## electron ionization of gaseous Mo(C6H6)(CO)2 with neutral loss of Mo(CO)2 to leave C6H6⁺ and 2 free electrons
PBE0-D3(BJ)//ωB97X-D3(BJ) results
remark: not checked against measurements; a ground state's spin is unsure
thermochemical threshold at 0 K: 11.95 eV